DFT results

hexagonal indium nitride, As dopant on a N site, charge state q = 0 by r²SCAN => separation between the arsenic atom and each of its 3 nearest indium atoms 2.49 Å, stretching force constant between arsenic and each of its 3 nearest indium atoms 9.1 eV/Å², interatomic distance r(As–In) to the 4th closest In atom 2.51 Å, As–In stretching force constant for the 4th nearest In atom 8.3 eV/Å²